Calculated properties

| Formula | Symmetry | Method | Remark | Theoretical electronic band gap [eV] |
|---|---|---|---|---|
| CaPt$_4$Sr$_2$Zn$_3$ | P$\bar{4}$m2 | DFT-r2SCAN | - | 0.00 |
| C$_{10}$H$_8$CaF$_4$O$_6$ | C2/c | DFT-HSE06 | - | 4.49 |
| Ag$_3$Ni$_5$ | Cmmm | DFT-r2SCAN | - | 0.00 |
| C$_8$H$_{14}$N$_4$O | P$\bar{1}$ | r2SCAN+rVV10 | - | 3.19 |
| CuInTiSe3 | Cmcm | DFT-HSE06 | - | 0.21 |
| TlCu(SeO4)(OH) | P21/m | DFT-HSE06 | - | 3.84 |
| InMg$_2$PtSr | I4mm | DFT-r2SCAN | - | 0.00 |
| double perovskite Cl$_6$Cs$_2$DyNa | - | DFT-HSE06 | 4f levels left out | 6.60 |
| YNiNpO6 | P-31c | r2SCAN+U | - | 1.19 |
| Mg3RhBi | Pm | DFT-r2SCAN | - | 0.00 |
| Tl2Ni2US4 | C2/m | DFT-HSE06 | - | 1.35 |
| ClGdSe | Pmmn | DFT-HSE06 | - | 3.32 |
| As$_2$Mg$_4$O | I4/mmm | DFT-HSE06 | - | 1.78 |
| C$_{12}$H$_{16}$N$_2$O$_4$ | P$\bar{1}$ | r2SCAN+rVV10 | - | 1.74 |
| MnS$_4$Ta | Pmn2$_1$ | DFT-HSE06 | - | 0.00 |
| NpO$_{10}$P$_2$Ra$_2$ | C2/m | DFT-HSE06 | - | 3.68 |
| C16H23NO8 | P1 | DFT-HSE06 | - | 3.93 |
| Ho4O4(BO3)Cl | P21/c | DFT-r2SCAN | 4f levels left out | 5.39 |
| GeSn$_2$Te$_3$ | Pm | DFT-HSE06 | - | 0.28 |
| RaSe$_3$V | Cmc2$_1$ | DFT-HSE06 | - | 0.34 |
| Ag$_2$Cl$_6$MnSn | R$\bar{3}$ | DFT-HSE06 | - | 3.82 |
| Al$_3$Zr$_5$ | I4/mcm | DFT-r2SCAN | - | 0.00 |
| Ba2RhZn6 | P-3m1 | DFT-r2SCAN | - | 0.00 |
| Pt$_3$SeTe$_4$Y$_8$ | R$\bar{3}$m | r2SCAN+rVV10 | - | 0.00 |